Computed values

When MoO2Cl2 adsorbed on a full inhibitor layer of diethyl sulfide (bound by Et2S → C2H5S* + C2H5*; 2.2 per nm²), less one molecule per cell, on TiN(100) (clean surface) (1.78 nm² cell, gas at 10 Pa) is calculated with transition-state theory on rev-vdW-DF2//r2SCAN+rVV10 (remark: not checked against measurements; with estimated vibrations), the log10 of the equilibrium fractional coverage by the intact molecule, ignoring reactions (400 °C) is 0.0. We ran HSE06-D3(BJ)//r2SCAN+rVV10 with a CCSD(T) cluster correction on the etch step (*Si)(*SiH)2SiH + HCl(g) → (*Si)(*SiH)SiHCl + *SiH2 (HCl breaking the Si-Si chain bond) on Si(110), with one H on each top Si atom (1.25 nm² cell) (remark: r2SCAN+rVV10 missed its lab check on barriers) and found that its activation barrier (from the adsorbed state) is 2.09 eV, its transition-state energy (relative to the separated reactants) is 1.96 eV, its reverse barrier is 1.83 eV and its overall barrier (largest rise from any state to a later one) is 2.09 eV. When the gas-phase EI fragmentation TiCl₄(PH₃) + e⁻ → [TiCl₃(PH₃)]⁺ + Cl + 2e⁻ is calculated with PBE0-D3(BJ)//ωB97X-D3(BJ) (remark: not checked against measurements), the thermochemical threshold energy at 0 K is 10.76 eV. When pivalic acid adsorbed on methyl-functionalized amorphous SiO₂ (model of SiOCH) with 2.8 Si-CH₃/nm² and 1.4 OH/nm² (1.45 nm² cell, gas at 10 Pa) is calculated with transition-state theory on r2SCAN+rVV10 (remark: not checked against measurements; one patch of a glass that a learned potential made; the slab may have a lower form), the log10 of the equilibrium fractional coverage by the intact molecule, ignoring reactions (250 °C) is -5.6.